Computed values

| Compound | Symmetry | System | Functional | Remark | Result |
|---|---|---|---|---|---|
| tetragonal SnGeS4 | I41/a, tetragonal | two-dimensional (2D) nanosheet, thickness 1 layer | r2SCAN+D3(BJ) | doubtful | hole mass (harmonic mean over directions) 0.737 m_e |
| trigonal SnSiGe2 | P3m1, trigonal | Sb(Sn), biaxial ε_∥ = +2% on (0001), doping level 1/9 | DFT-LDA | doubtful | density of states within about 0.4 eV of the Fermi level 0.153 states/eV per atom |
| monoclinic CoNiGeSi | P21, monoclinic | (100) face, 13.7 Å thick | WC | doubtful: it includes the strain energy of another functional's geometry | surface energy 1.24 J/m² |
| cubic Ag2Cu3Se4 | P-43m, cubic | Cu(Ag)^{×} (site 2 of 2), 36 atoms per supercell, pure elements as reference | DFT (PBEsol) | - | formation energy -0.62 eV |
| ZnAg3 | P63/mmc | (0001) surface, 4.6 Å film | r2SCAN meta-GGA | doubtful | work function 4.34 eV |
| tetragonal La2CrO6 | I-42m, tetragonal | - | DFT (PBEsol) | - | lattice constant a 4.243 Å; lattice constant c 15.48 Å; density 5.073 g/cm³; mean distance to the nearest neighbour 1.981 Å; mean distance from Cr to its 4 nearest neighbours 1.641 Å |
| rhombohedral BeCdSSe | R3m, rhombohedral | (11-20) face, 7.7 Å thick | DFT (PBE) | - | ionization potential 6.03 eV |
| trigonal SnPt2Se6 | P-3m1, trigonal | v(Se)^{×} (site 1 of 3), 36 atoms per supercell, pure elements as reference | r2SCAN+D3(BJ) | - | formation energy 2.16 eV |
| triclinic MoReS4 | P-1, triclinic | Se(S) (site 3 of 4), 1-in-16 replacement | SCAN | doubtful: the cells may differ in a second way, such as a distortion that only some of them made, so their differences needn't come from the stated change | density of states within about 0.4 eV of the Fermi level 0.351 states/eV per atom |
| Fe2NiAl3 | P-3m1 | - | r2SCAN meta-GGA | doubtful: it includes the strain energy of another functional's geometry | formation energy -0.36 eV per atom |
| SnPt2S6 | - | sheet | DFT (PBEsol) | - | electron affinity 4.63 eV |
| orthorhombic Pb4Sn2S4TeSe | Amm2, orthorhombic | - | PET-OMat-S (machine-learned potential) | doubtful: the cell and its end members may not have kept one structure | energy of mixing from Pb2SnS2Te and Pb2SnS2Se in the I4mm structure 8.502 meV/atom |
| RuNiSi2 | P21 | (001) surface, 9.1 Å film | DFT (PBEsol) | - | surface energy 2.15 J/m² |
| monoclinic Sr2ZrSnO6 | C2/m, monoclinic | - | rigid-ion Morse (force field) | - | volume 13.7 Å³ per atom |
| monoclinic LiCdGa2 | P2/m, monoclinic | Ga(Cd)^{×} (site 2 of 2), 24 atoms per supercell, pure elements as reference | DFT (PBEsol) | - | formation energy 0.04 eV |
| tetragonal Ca2TiGeO6 | P4/mmm, tetragonal | - | PW91 | - | theoretical band gap 1.97 eV |
| orthorhombic SnPb2SiGe4 | Amm2, orthorhombic | - | PET-MAD-S 1.6 (machine-learned potential) | - | bulk modulus 52 GPa |
| trigonal In6PAs5 | P3m1, trigonal | C(As) (site 2 of 5), 1-in-20 replacement | optB88-vdW | doubtful: it includes the strain energy of another functional's geometry | substitution energy 3.16 eV |
| hexagonal TaP | P-6m2, hexagonal | - | r2SCAN meta-GGA | - | density of states within about 0.2 eV of the Fermi level 0.135 states/eV per atom |
| tetragonal CoNiSi4 | I41/amd, tetragonal | (110) face, 5.7 Å thick | DFT-LDA | - | work function 5.08 eV |
| tetragonal Ta2Si | I4/mcm, tetragonal | v(Si)^{×}, 24-atom supercell, Ta-rich conditions | DFT (PBE) | - | formation energy 1.68 eV |
| WVS4 | Pmmn | sheet, 1 layer | PBE+SOC | - | theoretical band gap 0.00 eV |
| trigonal Ge3Si | P3m1, trigonal | Sb(Ge) (site 6 of 9), 1-in-27 replacement | optB88-vdW | doubtful: it includes the strain energy of another functional's geometry | substitution energy 0.89 eV |
| SnGeC2 | Cm | - | PET-OMAD-S+D3(BJ) (machine-learned potential) | - | volume 13.5 Å³ per atom |
| monoclinic Ta3NbP4 | C2, monoclinic | - | PET-OMAD-S (machine-learned potential) | - | volume 15.5 Å³ per atom |
| rhombohedral GeSi3 | R3m, rhombohedral | (11-20) face, hydrogen-terminated film, 5.8 Å thick | HSE06@PBE | - | theoretical smallest direct gap 2.141 eV |
| trigonal Se | P3121, trigonal | Sb(Se), biaxial ε_∥ = -0.8% on (0001), doping level 1/27 | DFT (PBE) | doubtful | substitution energy 0.01 eV |
| orthorhombic Ti2PtPdSi2 | Pmn21, orthorhombic | (100) face, 3.8 Å thick | RPBE | doubtful: it includes the strain energy of another functional's geometry | surface energy 1.75 J/m² |
| NaY2ScS4 | C2/m | (010) surface, 7.7 Å film | DFT (PBE) | - | mean distance to the nearest neighbour 2.634 Å; distance between the film's outermost nuclei 6.004 Å; shortest distance between two atoms 2.515 Å |
| rhombohedral SnSb2Te4 | R-3m, rhombohedral | two-dimensional (2D) nanosheet, thickness 1 layer | r2SCAN+rVV10 | - | electron affinity 4.21 eV |
| trigonal CoPtCu | P3m1, trigonal | - | DFT (PBEsol) | - | density of states within about 0.4 eV of the Fermi level 0.979 states/eV per atom; spin polarisation near the Fermi level -62.81 %; largest spin moment on one atom 1.744 μB |
| orthorhombic TiNiGe | Pnma, orthorhombic | (100) face, 12.3 Å thick | DFT (PBEsol) | - | work function 2.99 eV |